First-principles data

## CsTaN2O8 [C2/m]
HSE06 results
theoretical band gap: 3.6 eV

## orthorhombic TaNbNi [Fmmm]
HSE06 results
theoretical band gap: 0.0 eV